| Crystal | Space group | System | Functional | Resistivity ρ at 300 K [uOhm cm] | measured |
|---|---|---|---|---|---|
| Sc3AgGa5 | P-62m | - | DFT (PBEsol) | 59.7 | - |
| Hf4C2SiSn | P-6m2, hexagonal | - | r2SCAN meta-GGA | 25.7 | - |
| AgPtPd2 | P4/mmm, tetragonal | same cell size and shape as MgPtPd2 | DFT (PBEsol) | 5.9 | - |
| Ti2CGe | R3m | - | r2SCAN meta-GGA | 18.0 | Ti2CGe (MAX phase): resistivity = 30 μΩ cm (300 K, residual resistivity ratio 3.2) |
| Hf2WB2 | P4/mbm | - | r2SCAN meta-GGA | 14.5 | - |
| ZrPdGeSi | Pmn21, orthorhombic | same cell size and shape as ZrNiGeSi | DFT (PBEsol) | 56.3 | - |
| Zr2As | P-62m, hexagonal | same cell size and shape as Ti2As | DFT (PBEsol) | 93.7 | - |
| OsPt2 | P-3m1, trigonal | - | DFT (PBEsol) | 11.2 | - |
| W2Nb2CN3 | Amm2, orthorhombic | - | r2SCAN meta-GGA | 17.6 | - |
| YLaSi2 | Amm2, orthorhombic | - | DFT (PBEsol) | 42.0 | - |
| ZrSe | Cmcm, orthorhombic | - | DFT (PBEsol) | 27.6 | - |
| Y2Pt3AuAl2 | P3m1, trigonal | same cell size and shape as Y2Pt3NiAl2 | DFT (PBEsol) | 18.3 | - |